alpha-quartz SiO2, nearest-neighbor P(Si)–H(i) pair, net spin 1 μB at charge -1 and 0 μB at charge -2, in a metastable form at charge -2 | DFT (r2SCAN) (remark: one charge is never the lowest (negative U); the pair isn't bound at some charges; one vibration describes it poorly; from an extrapolated curve; such values missed their lab check) | Huang Rhys factor (charge -2, from the geometry of charge -1): 76